Calculated properties

N_O with added F near the a-HfO$_2$/a-In$_2$O$_3$ interface (within non-crystalline In$_2$O$_3$, 2.3 Å from interface no. 1) was studied in HSE06 (remark: one site in one model; includes a wider rearrangement of the stack; an unsure charge correction; its depth differs with its charge; not checked against measurements), where its reaction energy of passivation with F$_2$ as the atomic reservoir, E$_F$ at midgap of amorphous In$_2$O$_3$ (negative if exothermic) equals -3.28 eV and its energy change on passivation from HF, evolving 1/2 H$_2$, with the Fermi level at midgap of amorphous In$_2$O$_3$ (exothermic < 0) equals -0.37 eV.

one H$_2$O molecule on a suspended h-BN monolayer with an H-passivated 13-atom hole (three rings sharing one B), one H on each of its 9 rim atoms was studied in RPBE-D3(0) on r2SCAN+rVV10 geometries (remark: r2SCAN+rVV10 missed its lab check on the few such cases measured; partly strain, at r2SCAN+rVV10's lattice constant; only a gas that has settled in a well meets a barrier), where its energy of the penetration transition state with respect to the free gas equals -0.30 eV.

Within r2SCAN, a freestanding 0.65 nm (11-20) film of MoP (molybdenum phosphide) (space group P-6m2) (4 atomic planes, ordered array of 5.6 O adatoms per nm² on the upper surface) (remark: a lower magnetic state may have been missed; magnetic here, unlike the bulk, perhaps spuriously; functionals differ widely on its moments; another spin state competes) is found to have a largest local magnetic moment on any atom of 0.19 μ_B, a lowest site magnetic moment (largest moment taken as positive) of -0.02 μ_B and a sum of local magnetic moments per 9-atom cell of 0.25 μ_B.

The (N$_\text{i}$ + B$_\text{Al}$) complex in 2H-aluminum nitride (charge +3, Cs symmetry, local vibrational mode: the highest of 5, shared by the defect's N and B) was studied in r2SCAN (remark: the structure may be metastable in r2SCAN), where its mode kinetic energy fraction on the defect N equals 0.61, its squared amplitude of the normalized mass-weighted eigenvector on one N atom at a distance of 1.30 Å from the defect N equals 0.23, its mode kinetic energy fraction on the defect B equals 0.13, its squared amplitude of the normalized mass-weighted eigenvector on one N atom at a distance of 1.35 Å from the defect N equals 0.03 and its angle between the c axis and the displacement of the defect N atom equals 34 °.

The point defect Ag$_\text{Si}$ in zinc-blende SiGe (an ordered alloy, charge 0, spin 1/2, about Cs symmetry, nucleus: Ge with 3 Si at 2.35 to 2.40 Å and 1 Ag at 2.51 Å, 4.02 Å from the atom with the most spin) was studied in PBEsol on HSE06 geometries (remark: not the lowest state that a search found; not HSE06's ground state; may be spin-contaminated; sensitive to the k-mesh), where its Voronoi atomic spin population ρ equals -0.055 electrons.

An O atom (bonded to 2 In and 1 Ga; 3.61 Å from the defect) at interstitial H (charge -1; as H on metal; nearest metals Ga at 1.7 Å, In at 1.9 Å, In at 2.9 Å, In at 3.2 Å and Ga at 3.6 Å) in amorphous indium-gallium oxide (2:1 In:Ga) was studied in r2SCAN (remark: such values missed their lab check; a learned potential made the glass; usually not the lowest form at this charge), where its NQCC C_Q for ¹⁷O equals 5.50 MHz and its asymmetry parameter η of the electric field gradient tensor equals 0.27.

Within r2SCAN, Sn in solid solution in AuAl$_2$ (purple gold) (space group Fm-3m) (Δμ$_i$ ≤ 0 and vacancy E$_f$ ≥ 0 as the only bounds on the rich limits, no limits from other compounds) (remark: this method missed its lab check) is found to have an activation energy for Al-vacancy-mediated diffusion at equilibrium under Au-rich conditions, referenced to the most stable site of 1.97 eV and an activation energy for Al-vacancy-mediated diffusion at equilibrium under Al-rich conditions, referenced to the most stable site of 3.04 eV.

gallium vacancy near the heterointerface of pseudomorphic Al$_{0.25}$Ga$_{0.75}$N grown on GaN(0001) (4.2 Å deep in GaN from interface 2, the N-polar (000-1) face of GaN in contact with Al$_{0.25}$Ga$_{0.75}$N, 4-fold N coordinated) was studied in HSE06 (remark: one site in one model; a metastable level; a broken-symmetry spin state; this method missed its lab check), where its vertical trap level above E$_V$ of GaN, charge state +1 → 0 equals 1.07 eV, its relaxation energy after the vertical transition from charge +1 to 0 equals 0.36 eV, its vertical trap level above E$_V$ of GaN, charge state 0 → +1 equals 0.29 eV, its relaxation energy after the vertical transition from charge 0 to +1 equals 0.43 eV and its mass-weighted displacement ΔQ between charge states +1 and 0 equals 1.8 amu^½ Å.

Within HSE06//r2SCAN+rVV10, the removal of one surface atom as H2O(g) on bixbyite-type Y$_2$O$_3$(111) with 9.3 HCl per nm² adsorbed on the clean surface (cell area 1.94 nm²) (remark: not checked against measurements; a rebuilt layer, which a real surface needn't reach; an upper bound) is found to have an energy cost of removal at the easiest site found, with any ligands abstracted from the surface of 0.70 eV.

Within LDA, polar orthorhombic (Pca21) HfO2 with Ho on 12.5% of the cation sites and compensating vacancies on 3.12% of the O sites (stress-free, one quasi-random Hf28Ho4O62 cell, uniform polarization reversal with oxygen crossing the cation planes, through Pbcm) (remark: not checked against measurements) is found to have an energy barrier for polarization reversal of 177.0 meV per formula unit, an E$_{reversed}$ − E$_{initial}$ (dopants fixed in place) of 20.5 meV per formula unit and a P$_{sp}$ (half the switching charge along c) of 70.5 μC/cm2.

An In atom (neighbours O at 2.09, 2.13, 2.14, 2.21, 2.22 and 2.51 Å; nearest metal Zn at 2.89 Å; 5.32 Å from the defect) at an O vacancy holding one H (charge 0; as H on metal; the missing O was bonded to 2 In and 1 Ga; nearest metals Ga at 1.6 Å, In at 1.7 Å, Ga at 3.3 Å, In at 3.4 Å and Zn at 3.5 Å) in amorphous In-Ga-Zn oxide (In:Ga:Zn = 2:1:2) was studied in LAK on r2SCAN geometries (remark: not checked against measurements; a learned potential made the glass; it may ionize in a larger cell; the isotropic part lacks core polarization; this form is never the stable one in HSE06), where its a$_{iso}$(¹¹⁵In) equals 75.0 MHz, its ¹¹⁵In hyperfine coupling tensor principal component (smallest in magnitude) equals 73.0 MHz, its ¹¹⁵In HFCC (intermediate-magnitude principal component) equals 73.0 MHz and its A$_{max}$(¹¹⁵In) (hyperfine principal value of largest magnitude) equals 78.0 MHz.

Within HSE06, C on Si's site with added H near the interface of pseudomorphic Si0.75Ge0.25 on Si(001) (3.4 Å into the Si0.75Ge0.25 from interface 1) (remark: one site in one model; not checked against measurements) is found to have an E$_B$ for H relative to H_i 8.3 Å into Si$_{0.75}$Ge$_{0.25}$ (E$_F$ at Si$_{0.75}$Ge$_{0.25}$ VBM, E$_B$ > 0 bound) of 0.54 eV, a binding energy (bound if positive) versus interstitial H at a depth of 8.3 Å in Si$_{0.75}$Ge$_{0.25}$, Fermi energy at mid-gap of Si$_{0.75}$Ge$_{0.25}$ of 0.99 eV and a ΔE$_b$ (positive if bound) with respect to H_i 8.3 Å deep in the Si$_{0.75}$Ge$_{0.25}$, E$_F$ = E$_{CBM}$(Si$_{0.75}$Ge$_{0.25}$) of 0.68 eV.

Within PW6B95-D3(BJ)//ωB97X-D3(BJ), gaseous Mo(C2H5)2Cl2 (remark: the singlet is spin-contaminated, so the true gap may be twice this) is found to have a singlet–triplet gap (E$_S$ − E$_T$) of 33.9 kJ mol⁻¹.

the gas-phase proton-transfer reaction SiHCl(CH$_3$)$_2$ + HCl → SiHCl$_2$CH$_3$ + CH$_4$ was studied in PBE0-D3(BJ)//ωB97X-D3(BJ), where its enthalpy of reaction at 298 K equals -93.3 kJ mol⁻¹.

Al(CH$_3$)$_2$Cl on Al/Sc-terminated Al$_3$Sc(111) with preadsorbed acac (2.5 nm⁻²) (2.03 nm² cell, acac: acetylacetonate) was studied in RPBE//rev-vdW-DF2 (remark: the same calculation in rev-vdW-DF2 missed its lab check on clean surfaces; an adsorbed state may be short-lived; the clean surface's cell may differ in width; it binds differently on the clean surface), where its change in adsorption energy relative to the clean surface (positive = weaker binding) equals -0.22 eV.

Within r2SCAN, the V_Si(H)_4 defect near the interface of a SiO$_2$ overlayer on Si-strained Si$_{0.75}$Ge$_{0.25}$(001) (located in Si$_{0.75}$Ge$_{0.25}$, interface 1 at a distance of 3.5 Å) (remark: one site in one model; a nearby site is lower; a lower state of another sort isn't counted; includes a wider rearrangement of the stack; not checked against measurements) is found to have a passivation reaction energy E$_r$ (products minus reactants) using H$_2$ molecules as the reference, with the Fermi level halfway between the Si$_{0.75}$Ge$_{0.25}$ band edges of -2.68 eV.